Computed values

Calculations on C replacing O, with added H, close to the interface of the a-SiO2/a-InGaZnO4 heterostructure, model no. 2 (within non-crystalline InGaZnO4, 1.9 Å from interface no. 1) with TASK (remark: one site in one model; a metastable level in HSE06; the glass itself may hold the carrier; the passivant doesn't stay bonded at the defect; includes a wider rearrangement of the stack; an unsure charge correction; its depth differs with its charge; the same calculation in HSE06 missed its lab check) yield a defect level (+7/+5) above E_V of a-InGaZnO4 of 2.29 eV. With HSE06, we obtain for C substituting for O, with H added, near the a-Al2O3/a-InGaZnO4 interface (within non-crystalline InGaZnO4, 3.5 Å from interface no. 2) (remark: one site in one model; a metastable level; the glass itself may hold the carrier; includes a wider rearrangement of the stack; an unsure charge correction; this method missed its lab check) a defect level (+2/+1) above E_V of a-InGaZnO4 of 2.16 eV.